We ran HSE06 on r2SCAN+rVV10 geometries on In-doped antipolar orthorhombic Pbca ZrO₂ with 6.25% In on the cation sites and 1.56% charge-compensating O vacancies on the O sites (clamped to the polar phase's (001) plane at 0% biaxial strain, in its own lowest orientation, one quasi-random Zr30In2O63 cell) (remark: not checked against measurements) and found that its offset of the highest occupied level from that of the polar Pca2_1 film, aligned at the anions is -0.12 eV and its conduction-band-minimum shift from the polar Pca21 film's value, anion-aligned is -0.13 eV.